First-principles data

Formula, Space group, System, Theory, Remark, Result
a 2-atom Ag cluster on bare MgO(100), -, unreacted with the surface, DFT-PBEsol, the same calculation in r2SCAN+rVV10 missed its lab check, energy of the heaped or upright form less the flat-lying form -0.20 eV
"Ar–Mn pair (neutral atoms, isolated)", -, "lowest-lying state found, measured from the free-atom dissociation limit", scalar-relativistic LDA, not checked against measurements, pair potential V(r) at r = 3 Å 0.016 eV; pair potential V(r) at r = 3.25 Å -0.023 eV; pair potential V(r) at r = 3.5 Å -0.039 eV
low-cristobalite SiO2 (101) facet terminated by single silanols at 4.9/nm², -, "surface O atom (bonded to H and Si, and to Hf of the adsorbate; 0.1 Å above the adsorbate-free surface's top heavy atom) beside the adsorbed product of the step O-Hf(NEt2)3* + H → O-Hf(NEt2)2(NEtCHMe)* + H2 (earlier: Hf(NEt2)4 binds at O-H and loses NEt2 as HNEt2), adsorbed at a surface density of 0.61 × 10¹⁴ per cm²", r2SCAN on r2SCAN+rVV10 geometries, the product may have lower forms, "O Bader charge (ground state) -1.48 e; Bader atomic charge q(O) in the core-hole final state, hole charge counted -0.90 e"
gas-phase reaction AlCl2(Me-amd) → AlCl2 + Me-amd, -, "Me-amd: N,N'-dimethylacetamidinato", a collision-limit estimate on ωB97M-V//PBE0-D3(BJ), not checked against measurements, upper bound on log10(k∞/s⁻¹) at 200 °C -37.8; upper bound on log10(k∞/s⁻¹) at 300 °C -27.7; upper bound on log10(k∞/s⁻¹) at 400 °C -20.6
clean TiN(100), -, "bis(tert-butylimido)bis(dimethylamido)molybdenum adsorbed on a full inhibitor layer of butylphosphonic acid (bound by BuPO3H2 → PC4H10O3* + ½ H2; 5.6 per nm²), less one molecule per cell,, 1.78 nm² of surface per supercell", rev-vdW-DF2//r2SCAN+rVV10, not checked against measurements, E_ads of the molecule (negative = bound) -0.65 eV
SiO2-covered Si(001) (model #2), -, Si atom (bonded to 1 O at 1.66 Å and 3 Si at 2.33 to 2.47 Å; 1.4 Å from the defect's centre; 0.3 Å into the amorphous SiO2 from the interface) at an O vacancy (charge 0; 1.4 Å into the amorphous SiO2 from the interface) in a stack, r2SCAN ΔSCF on HSE06 geometries, atoms' shifts narrowly missed their lab check; one small model of the interface; the frozen core made Si's shifts 12% too large in test molecules, change in the same atom's Si 2p binding energy on introducing the defect -0.66 eV
Cl-covered Si(001)-2×1, -, "reaction SiH3(g) + Cl* → SiH3Cl(g) (abstraction by a radical) at a surface Ge atom next to Ge, 2.36 nm² cell", transition-state theory on HSE06-D3(BJ)//r2SCAN+rVV10 with a CCSD(T) cluster correction, r2SCAN+rVV10 missed its lab check on barriers; a barrierless path may exist, "log₁₀ of the rate of crossing the barrier from the gas, per free site, in s⁻¹, at p = 1 Torr and T = 400 °C 4.0; log₁₀ of the rate of crossing the barrier from the gas, per free site, in s⁻¹, at p = 1 Torr and T = 600 °C 4.1; log₁₀ of the rate of crossing the barrier from the gas, per free site, in s⁻¹, at p = 1 Torr and T = 800 °C 4.1; log₁₀ of the rate of crossing the barrier from the gas, per free site, in s⁻¹, at p = 1 Torr and T = 1000 °C 4.2"
β-Si3N4(0001) with 6.0 × 10¹⁴ cm⁻² OH and 6.0 × 10¹⁴ cm⁻² NH, -, "reaction O-H* + Ru(EtCp)(NC4H4) → O-Ru(EtCp)* + pyrrole (Ru(EtCp)(NC4H4) = (ethylcyclopentadienyl)(pyrrolyl)ruthenium), 1.50 nm² of surface per supercell", r2SCAN+rVV10, the slab has a lower form, minimum possible magnitude of the transition state's imaginary frequency 85 1/cm; ΔZPE‡ relative to the separated reactants 0.03 eV
HfAs2, Pnma, "r2SCAN structure, axes b < a < c", DFT-PBEsol, -, ballistic conductance per unit area across the (111) plane 0.0754 ×10¹⁵ S/m²
coherent rutile TiO2/GeO2 multilayer with periodic (001) stacking, -, "cation planes per layer: 2/1, stress-free, SG P21/c, axes: ideal rutile with a ≤ b, single domain, const. strain, T = 0 K", DFT (LDA), the same calculation in r2SCAN+rVV10 missed its lab check; its symmetry isn't settled; undoped rutile TiO2 comes out much too soft, directionally averaged static relative permittivity εr 62.7; out-of-plane static relative permittivity 54.9; a-axis static dielectric constant 66.2; total (electronic + ionic) dielectric constant along b 67.0; static dielectric tensor component εcc 54.9
CF3CO⁻ + F dissociation channel of electron attachment to an isolated CF3COF molecule, -, parent molecule: trifluoroacetyl fluoride, CCSD(T)//ωB97X-D3(BJ), not checked against measurements, thermochemical reaction threshold ΔE(0 K) 3.48 eV
"ZnO(10-10) (wurtzite, clean surface)", -, "N atom (in C4H12HfN2; bonded to 2 C and Hf, and to Zn of the surface; one of 2 alike) of the adsorbed product of the step Hf(NMe2)3* → Hf(NMe2)2* + NMe2* (earlier: Hf(NMe2)4 dissociates at its bond to NMe2), adsorbed at a surface density of 0.75 × 10¹⁴ per cm²", r2SCAN ΔSCF on r2SCAN+rVV10 geometries, "its lab check passed, but had no case like this; the product may have lower forms", "N 1s binding energy (referenced to the vacuum level of the adsorbate-free surface, calibrated to one measured line) 403.36 eV"
aqueous cleavage of the Si-N bond of Si(NHSiH3)2F-NHSiH3 (a cluster model of silicon nitride) by NH2OH (by its O), -, "explicit solvation by 3 further H2O, 1 mol dm⁻³ etchant, by an associative mechanism", LC-ωPBE-D3(BJ)/SMD//B3LYP-D4, this method missed its lab check, "Gibbs energy change ΔG for forming the prereaction complex from the separated reactants at 25 °C 30.5 kJ/mol; relative Gibbs energy of TS1 (Si-O formation, 25 °C, separated reactants taken as zero) 46.7 kJ/mol; G(first intermediate, adduct) − G(separated reactants) at 25 °C 23.6 kJ/mol; ΔG‡(TS2, H transfer) measured from the separated reactants at 25 °C 65.8 kJ/mol; Gibbs free energy change from the separated reactants to the second intermediate, an adduct, at 25 °C 30.6 kJ/mol; Gibbs free energy of the third intermediate (adduct) relative to the separated reactants at 25 °C 26.3 kJ/mol"
gaseous SeF5, -, name: selenium pentafluoride, B2GP-PLYP-D3(BJ)//ωB97X-D3(BJ), not checked against measurements, vertical IE 12.23 eV; adiabatic IP 10.80 eV; vertical electron affinity EA_v 4.07 eV; VDE (anion) 6.07 eV
aqueous-phase deprotonation reaction [Ru(NH3)3(H2O)3]²⁺ → [Ru(NH3)3(OH)(H2O)2]⁺ + H⁺, -, -, ωB97M-V/SMD//B3LYP-D4 with 12 explicit outer waters plus a DLPNO-CCSD(T) correction found without them, the same calculation in ωB97M-V/SMD missed its lab check; the method's mean absolute error on like measurements is 1.9 log units, acid dissociation constant (pKa) at 25 °C 9.6
diamond cubic Si, Fd-3m, "B on Si's site next to a vacancy of Si, in its lowest form at each charge", DD-r2SCAN, the spin is unsure, "(−/0) CTL above the VBM 0.69 eV; pressure coefficient of ε(0/-1) − EV 6 meV/GPa; pressure coefficient of the (0/-1) transition level relative to the conduction band, as depth below the CBM -23 meV/GPa"